First-principles data

Ga3Zn3Mo in R-3m by DFT-r2SCAN → √⟨v_F²⟩ 6.75 10⁵ m/s, a-axis plasma energy ħω_p 5.11 eV, plasma frequency for light polarized along b 5.11 eV, ħω_p,c 5.81 eV
V2MnK2O7 in P42/mnm by r2SCAN+rVV10 → E_form -2.49 eV atom⁻¹
NiSeS in F-43m by r2SCAN+rVV10 → E_form -0.33 eV atom⁻¹
GaBCH3F3 in P-3m1 by r2SCAN+D4 → E_form -1.35 eV atom⁻¹
Be4Cu in I4/m, spin-orbit: if heavy by DFT-r2SCAN → ρph(300 K) along the best-conducting direction (r2SCAN, SOC-corrected where applicable) 6.65 micro-ohm cm, resistivity along the most resistive direction divided by that along the least resistive (r²SCAN, any spin-orbit correction included) 1.12, phonon contribution to the resistivity at 77 K from Ziman's formula with the r2SCAN functional and any spin-orbit coupling (SOC) correction 0.49 micro-ohm cm, relative increase in electron-phonon resistivity with temperature at 300 K in r²SCAN (spin-orbit correction included, if any) 0.478 % per K, electron transport relaxation time τtr at 300 K (Drude model, r2SCAN, incl. any SOC correction) 12.3 fs, Drude plasma energy at the r2SCAN level, with any correction for the spin-orbit interaction 7.46 eV
K2Se3 in Aea2 by an independent-particle absorption spectrum (r2SCAN+rVV10, shifted to HSE06's gap) → calculated absorption onset relative to the band gap 0.03 eV
Hf5Ge3C in P63/mcm, (0001) facet by DFT-r2SCAN → E_surf 2.13 J/m²
IrOs2B6 in Pmmn by DFT-r2SCAN → bulk modulus B 313 GPa
AlTiOs2 in Fm-3m by r2SCAN, with independent particles → k_film(365 nm) 3.45, refractive index n of the film at 365 nm 4.34
Ge5S18 in P2 by DFT-r2SCAN → optical dielectric constant calculated with r2SCAN 4.70
RaTlO3 in I4/mcm by r2SCAN, quasi-harmonic to first order → mean linear thermal expansion coefficient at 300 K from r2SCAN 18.8 10⁻⁶/K, mode-averaged Grüneisen parameter at 300 K calculated with the r²SCAN functional 2.24, thermal pressure coefficient αK_T at 300 K calculated with r²SCAN 5.14 MPa/K
copper(II) tantalate in P21/c, element: Cu by a learned potential, harmonic, on a structure that the potential relaxed and DFT didn't → minimum optical mode frequency at Γ from a machine-learning force field (MLFF, imaginary modes negative) 43 1/cm, ML-potential frequency of the top Gamma-point phonon excluding the LO shift 919 1/cm, phonon ω_min over cell-doubling q (ML potential, < 0 if imaginary) 38 1/cm, wavenumber of the largest imaginary mode from a machine-learned force field (written as negative, 0 if absent) 0 1/cm, phonon ω_max (MLIP) 924 1/cm, average vibrational frequency calculated with a machine-learned force field 363 1/cm